Calculated properties

1. amorphous 1:3:6 indium-gallium-zinc oxide, Zn atom (bonded to 4 O; 3.15 Å from the defect) at an O vacancy (charge 0; the missing O was bonded to 4 Zn; nearest metals Zn at 1.6 Å, Zn at 1.8 Å, Zn at 1.8 Å, Zn at 2.9 Å and Zn at 3.1 Å): LAK on r2SCAN geometries (remark: such values missed their lab check; a learned potential made the glass) zinc-67 quadrupolar coupling C_Q 18.5 MHz
2. amorphous indium zinc oxide with an atomic In:Zn ratio of 1:2, Zn atom (bonded to 4 O; 2.12 Å from the defect) at an O vacancy (charge 0; the missing O was bonded to 5 Zn; nearest metals Zn at 1.7 Å, Zn at 1.8 Å, Zn at 2.0 Å, Zn at 2.1 Å and Zn at 2.5 Å): HSE06 on r2SCAN geometries (remark: such values missed their lab check; a learned potential made the glass; it may ionize in a larger cell) zinc-67 quadrupolar coupling C_Q 21.8 MHz
3. amorphous gallium zinc oxide with an atomic Ga:Zn ratio of 1:5, Zn atom (bonded to 4 O; to 5 O without the defect; 2.02 Å from the defect) at an O vacancy (charge +2; the missing O was bonded to 4 Zn; nearest metals Zn at 1.9 Å, Zn at 2.0 Å, Zn at 2.3 Å, Zn at 2.4 Å and Ga at 2.9 Å): r2SCAN meta-GGA (remark: such values missed their lab check; a learned potential made the glass) zinc-67 quadrupolar coupling C_Q -22.1 MHz, η_Q 0.60
4. amorphous gallium zinc oxide with an atomic Ga:Zn ratio of 1:2, Zn atom (with a share of the trapped electrons; neighbours O at 2.01, 2.02, 2.10 and 2.45 Å; nearest metal Zn at 2.61 Å; 1.61 Å from the defect) at an O vacancy (charge 0; the missing O was bonded to 4 Zn; nearest metals Zn at 1.5 Å, Zn at 1.6 Å, Zn at 1.9 Å, Zn at 2.2 Å and Zn at 3.1 Å): HSE06 on r2SCAN geometries (remark: such values missed their lab check; a learned potential made the glass) zinc-67 quadrupolar coupling C_Q 26.8 MHz, η_Q 0.22
5. amorphous indium zinc oxide with an atomic In:Zn ratio of 1:3, Zn atom (bonded to 5 O at 1.94 to 2.44 Å), defect-free, quenched sample 7: LAK on r2SCAN geometries (remark: such values missed their lab check; a learned potential made the glass) zinc-67 quadrupolar coupling C_Q 24.1 MHz